{"compound": "amorphous In-Ga-Zn oxide (In:Ga:Zn = 2:1:1)", "system": "defect-free", "method": "r2SCAN with semicore states", "remark": "such values missed their lab check; a learned potential made the glass", "mean absolute ¹⁷O quadrupolar coupling constant C_Q averaged over 8 quenched samples [MHz]": 3.50, "smallest site-averaged ¹⁷O C_Q magnitude among 8 quenched models [MHz]": 3.18, "mean ¹⁷O QCC magnitude (C_Q, highest of 8 quenched configurations) [MHz]": 3.79, "1σ scatter of the mean quadrupole coupling constant magnitude C_Q of ¹⁷O over 8 quenched samples [MHz]": 0.21, "average absolute ⁶⁷Zn quadrupole coupling constant C_Q over 8 quenched models [MHz]": 23.3, "minimum mean magnitude of the ⁶⁷Zn nuclear quadrupole coupling constant C_Q over 8 quenched samples [MHz]": 20.6}
{"compound": "In₂O₃ with an amorphous structure", "system": "108 O atoms, pristine, quenched model 7", "method": "HSE06 on r2SCAN geometries", "remark": "such values missed their lab check; a learned potential made the glass", "average absolute nuclear quadrupole coupling constant C_Q of ¹⁷O across all sites [MHz]": 3.36, "mean absolute value of C_Q (e²qQ/h) for ¹⁷O at the 44 sites bound to 3 metal centres [MHz]": 4.75, "mean absolute value of C_Q (e²qQ/h) for ¹⁷O at the 64 sites bound to 4 metal centres [MHz]": 2.40}
{"compound": "amorphous phase of In-Ga-Zn-O with 3:2:1 cation stoichiometry", "system": "102 O atoms, pristine, quenched model 6", "method": "r²SCAN", "remark": "such values missed their lab check; a learned potential made the glass", "average absolute nuclear quadrupole coupling constant C_Q of ¹⁷O across all sites [MHz]": 3.93, "mean absolute value of C_Q (e²qQ/h) for ¹⁷O at the 56 sites bound to 3 metal centres [MHz]": 5.04, "mean absolute value of C_Q (e²qQ/h) for ¹⁷O at the 44 sites bound to 4 metal centres [MHz]": 2.61}
{"compound": "amorphous phase of In-Ga-Zn-O with 1:3:2 cation stoichiometry", "system": "pristine", "method": "LAK on r2SCAN geometries", "remark": "such values missed their lab check; a learned potential made the glass", "mean absolute ¹⁷O quadrupolar coupling constant C_Q averaged over 8 quenched samples [MHz]": 3.92, "smallest site-averaged ¹⁷O C_Q magnitude among 8 quenched models [MHz]": 3.66, "mean ¹⁷O QCC magnitude (C_Q, highest of 8 quenched configurations) [MHz]": 4.13, "1σ scatter of the mean quadrupole coupling constant magnitude C_Q of ¹⁷O over 8 quenched samples [MHz]": 0.14, "average absolute ⁶⁷Zn quadrupole coupling constant C_Q over 8 quenched models [MHz]": 22.1, "minimum mean magnitude of the ⁶⁷Zn nuclear quadrupole coupling constant C_Q over 8 quenched samples [MHz]": 20.3}
{"compound": "amorphous phase of In-Ga-Zn-O with 1:4:1 cation stoichiometry", "system": "pristine", "method": "r2SCAN with semicore states", "remark": "such values missed their lab check; a learned potential made the glass", "mean absolute ¹⁷O quadrupolar coupling constant C_Q averaged over 8 quenched samples [MHz]": 4.57, "smallest site-averaged ¹⁷O C_Q magnitude among 8 quenched models [MHz]": 4.31, "mean ¹⁷O QCC magnitude (C_Q, highest of 8 quenched configurations) [MHz]": 4.88, "1σ scatter of the mean quadrupole coupling constant magnitude C_Q of ¹⁷O over 8 quenched samples [MHz]": 0.18, "average absolute ⁶⁷Zn quadrupole coupling constant C_Q over 8 quenched models [MHz]": 24.0, "minimum mean magnitude of the ⁶⁷Zn nuclear quadrupole coupling constant C_Q over 8 quenched samples [MHz]": 19.4}